Computed values

Ge2BiSbTe5 [Cm], (010) surface, 9.1 Å film by GGA-PBEsol -> WF 4.6 eV
trigonal AlIr2Si2 [P-3m1, #164], (10-10) slab, 7.1 Å film by PET-OMat-S (machine-learned potential) -> surface energy γ 1.6 J m⁻²
CoPdGe2 [P21] by SevenNet-l3i5 (machine-learned potential) (remark: without LO-TO splitting) -> ω_max(Γ) 257 cm^-1
tetragonal BiIn [P4/nmm, #129], (100) slab, 14.7 Å film by WC (remark: doubtful) -> near-Fermi-level density of states (DOS, window half-width ≈ 0.2 eV) 0.522 states/eV per atom
antifluorite Rb2S by GGA-PBE -> highest Γ-point phonon frequency of the simulation cell 172.0 cm^-1
zincblende CTa, (110) slab, 5.1 Å film by PET-OMat-S (machine-learned potential) -> surface energy γ 1.9 J m⁻²; vs experimental value: CTa (phase not stated): mean surface energy = 1.29 J/m² (1373 K)
hexagonal MoN2V [P-6m2, #187], (11-20) slab, 4.2 Å film by GGA-PBE -> near-Fermi-level density of states (DOS, window half-width ≈ 0.2 eV) 0.799 states/eV per atom
orthorhombic GePd, (001) slab, 12.7 Å film by r2SCAN meta-GGA -> near-Fermi-level density of states (DOS, window half-width ≈ 0.2 eV) 0.418 states/eV per atom
tetragonal Si2Sn [I-4m2, #119], In-on-Sn substitution, 1 in 10 by r2SCAN meta-GGA -> cell length a 4.098 angstrom, c-axis lattice parameter 17.58 angstrom, average distance from the dopant site to its 4 nearest neighbors 2.563 angstrom, per-atom volume change ΔV/V0 -0.031 %
orthorhombic AuIn4 [Ccce, #68], (001) slab, 6.4 Å film by GGA-PBEsol -> computed energy gap 0.0 eV
monoclinic Al8Nb2TaTi [Cm, #8] by GGA-PBEsol -> ρ_calc 5.523 g/cm³, mean nearest-neighbour distance 2.701 angstrom, cell length a 7.816 angstrom, b 7.891 angstrom, c-axis lattice parameter 6.449 angstrom, β (conventional cell) 107.6 °
tetragonal CrN2Ti [P4/mmm, #123] by DFT-LDA -> near-Fermi-level density of states (DOS, window half-width ≈ 0.2 eV) 0.541 states/eV per atom, mean Fermi speed 3.967 10⁵ m/s, DOS spin polarization near EF 21.36 %, max. atomic spin moment ms 2.230 Bohr magnetons
Ca4Sb2Se [P-6m2], (11-20) surface, 12.4 Å film by GGA-PBE -> CBM depth below vacuum 2.7 eV
cubic perovskite CaF3Rb, neutral Rb vacancy, 40-atom cell by r2SCAN meta-GGA -> total magnetization of the cell 1 Bohr magnetons
NiSi2 [Fm-3m], (110) surface, 17.3 Å film by GGA-PBEsol -> near-Fermi-level density of states (DOS, window half-width ≈ 0.2 eV) 0.306 states/eV per atom
trigonal Ag2AlCu [P3m1, #156] by GGA-PBEsol -> c33 204.8 GPa, c44 38.28 GPa
tetragonal MoN [I4/mmm, #139], (110) slab, 4.0 Å film by GGA-PBE -> WF 3.7 eV; vs experimental value: MoN (phase not stated): work function = 5.33 eV (capacitor top electrode material)
Al4GaN5 [R3m], neutral Al vacancy (site 2 of 4), 40-atom cell by GGA-PBEsol (remark: doubtful) -> total magnetization of the cell 1.048 Bohr magnetons
trigonal C2SiW [P3m1, #156], neutral C vacancy (next to 1 Si and 3 W), 36-atom cell by WC -> near-Fermi-level density of states (DOS, window half-width ≈ 0.4 eV) 0.289 states/eV per atom
hexagonal O2Si [P6322, #182] by GGA-PBE -> cell length a 5.101 angstrom, c-axis lattice parameter 8.629 angstrom; vs experimental value: a = 5.01 Å (β-tridymite (intermediate))
orthorhombic Ge6NbTa2 [C222, #21], (001) slab, 20.2 Å film by GGA-PBEsol -> total DOS at the Fermi energy 0.601 states/eV per atom
trigonal C2Hf5N4Nb [P-3m1, #164], Zr-on-Hf substitution (site 1 of 3), 20% Zr by DFT-LDA -> near-Fermi-level density of states (DOS, window half-width ≈ 0.4 eV) 0.294 states/eV per atom
trigonal Co2Fe [P-3m1, #164], (0001) slab, 12.3 Å film by GGA-PBE -> near-Fermi-level density of states (DOS, window half-width ≈ 0.2 eV) 1.271 states/eV per atom, DOS spin polarization near EF -72.98 %, max. atomic spin moment ms 2.537 Bohr magnetons
orthorhombic AlAs4GaIn2 [Pmm2, #25] by GGA-PBEsol -> cell length a 4.153 angstrom, b 4.158 angstrom, c-axis lattice parameter 11.77 angstrom
rhombohedral O3Rb2Sn2 [R-3m, #166], neutral Rb vacancy (site 2 of 2), 28-atom cell, from the pure elements by MACE-MPA-0 (machine-learned potential) -> E_form 1.8 eV
tetragonal Cu2Ge2Sr [I4/mmm, #139] by optB88-vdW -> computed energy gap 0.0 eV
monoclinic N2Nb3P4Ta3 [C2, #5] by GGA-PBE -> computed energy gap 0.0 eV
FeB-type SiZr, (001) slab, 10.6 Å film by GGA-PBEsol -> mean nearest-neighbour distance 2.561 angstrom, film thickness measured between the outermost atomic centers 9.456 angstrom, shortest interatomic distance d_min 2.409 angstrom
trigonal HgTe [P3221, #154], (10-10) slab, 6.9 Å film by HSE06@PBE -> computed energy gap 1.2 eV; vs experimental value: bulk HgTe (zincblende, F-43m): band gap = 0.0 eV (298 K, zero-gap, direct)
FeTe2, (010) film, about 9 Å thick, with Se for the outermost Te by r2SCAN+rVV10 -> near-Fermi-level density of states (DOS, window half-width ≈ 0.2 eV) 0.562 states/eV per atom, DOS spin polarization near EF 15.15 %, max. atomic spin moment ms 2.460 Bohr magnetons
rhombohedral Hg2S4SeZn3 [R3m, #160], (11-20) slab, 7.9 Å film by r2SCAN meta-GGA -> computed direct band gap 1.740 eV
orthorhombic AgCoGeSi [Pmc21, #26] by PET-OMat-S (machine-learned potential) (remark: doubtful: the cell and its end members may not have kept one structure) -> mixing enthalpy with respect to Pmc21 CoAgSi2 and Pmc21 CoAgGe2 -13.91 meV atom⁻¹